DFT results

Crystal & Space group & System & Theory & Remark & Result \\
\hline
Mg$_{3}$Ir$_{2}$Cu & C2/m, no. 12 & Ni at the Ir position, 1 out of 8 & DFT (r2SCAN) & - & energy of substitution 0.5 eV \\
AlB$_{2}$P$_{3}$ & P3m1, no. 156 & neutral Al monovacancy (site 2 of 2), 36-atom cell, chemical potentials of the pure elements & DFT (PBEsol) & - & defect formation enthalpy ΔH$_{f}$ 0.8 eV \\
NiTe(11$\bar{2}$0) & R3m, no. 160 & film thickness 10.3 Å & DFT (r2SCAN) & - & nearest-neighbor distance averaged over all atoms 2.485 Å; slab thickness d between the centres of the outermost atoms 9.006 Å; shortest interatomic distance 2.452 Å \\
V$_{3}$AgS$_{6}$(11$\bar{2}$0) & R$\bar{3}$, no. 148 & film thickness 10.9 Å & DFT (r2SCAN) & doubtful: the cells may differ in a second way, such as a distortion that only some of them made, so their differences needn't come from the stated change & density of states within about 0.2 eV of the Fermi energy 0.470 states/eV per atom \\
Zn$_{2}$SnGeAs$_{4}$(100) & I$\bar{4}$, no. 82 & film thickness 8.6 Å & r2SCAN+D3(BJ) & - & surface energy σ 1.1 J m⁻² \\
ZrTiZn$_{4}$ & F$\bar{4}$3m, no. 216 & Li at the Zn position, 1 out of 16 & hybrid DFT (HSE06) & - & energy of substitution 0.6 eV \\
La$_{2}$ZnVO$_{6}$ & R$\bar{3}$, no. 148 & In at the Zn position, 1 out of 4 & Hartree-Fock & doubtful & calculated largest energy gap near the Fermi level 6.264 eV \\
IrNiO$_{4}$(110) & I4$_{1}$md, no. 109 & film thickness 8.8 Å & SevenNet-l3i5 (machine-learned potential) & - & surface energy σ 0.9 J m⁻² \\
TaNbW2Co12 & P3m1 & neutral W vacancy (site 1 of 2), 48-atom cell & DFT (r2SCAN) & - & average outward displacement of the defect's nearest neighbors -0.056 Å; displacement d$_{max}$ of the most displaced host atom 0.118 Å \\
CsRb$_{2}$TcO$_{4}$ & I$\bar{4}$2m, no. 121 & - & DFT (LDA) & doubtful: it includes the strain energy of another functional's geometry & ΔH$_{mix}$ relative to Cs$_{3}$TcO$_{4}$ (I$\bar{4}$2m) and Rb$_{3}$TcO$_{4}$ (I$\bar{4}$2m) -9.317 meV/atom \\
Fe$_{7}$Ga$_{3}$(110) & C2/m, no. 12 & film thickness 10.5 Å & r2SCAN+rVV10 & - & work function φ 4.4 eV \\
Y3CuO & Cmcm & (100) surface, 7.1 Å film & DFT (PBEsol) & - & density of states within about 0.4 eV of the Fermi energy 0.899 states/eV per atom \\